{"formula": "LaZn2AlAs", "sg": "P4/nmm", "xc": "PBE", "heat of formation [eV/atom]": -0.46}
{"formula": "AsP", "case": "isolated sheet", "xc": "PBEsol", "heat of formation [eV/atom]": 0.11}
{"formula": "Zr4TaC5", "sg": "I4/mmm", "xc": "LDA", "heat of formation [eV/atom]": -0.89}
{"formula": "SiIn", "sg": "I-4m2", "xc": "PBEsol", "heat of formation [eV/atom]": 0.36}